V_In near the interface of Al2O3 with cation-terminated In0.5Ga0.5As(001), 6.4 Å into the In0.5Ga0.5As from interface 2, the lower cation-terminated (001) face of In0.5Ga0.5As against Al2O3, at a site bonded to 4 As
functional: DFT-HSE06
remark: one site in one model; the defect moves or rebonds away from this site; this method missed its lab check
ε(+1/-2) − E_VBM, a-Al2O3: 2.35 eV
(+1/-2) charge transition level below the CBM of amorphous Al2O3: 3.09 eV